crystal & space group & system & theory & softest optical mode frequency at q = 0 (negative if unstable) [cm⁻¹] \\
\hline
trigonal Al$_{2}$GaInN$_{4}$ & P3m1 & uniaxial strain ∥ [0001]: +3%, transverse dimensions constant & DFT (PBE) & 83.98 \\
YCuTe$_2$ & #156 & under biaxial strain of +2.4% in the (10$\bar{1}$0) plane & DFT (PBEsol) & 65.37 \\
SnSi$_7$C$_8$ & #6 & - & PET-OMAD-S+D3(BJ) (machine-learned potential) & 118.1 \\
C$_5$Si$_9$ & #160 & - & PET-OMAD-S (machine-learned potential) & -94.62 \\
CoAl$_3$ & #123 & -1.2% uniaxial strain parallel to [100] & EAM (force field) & 133.1 \\
Cd$_5$Zn$_3$S$_8$ & #8 & - & Stillinger-Weber (force field) & 60.88 \\
NbTaC$_2$ & #123 & - & DFT (PBEsol) & 180.7 \\
Hg$_2$SSe & #156 & (0001)-plane biaxial strain: -3%, cell clamped out of plane & DFT (PBE) & 16.25 \\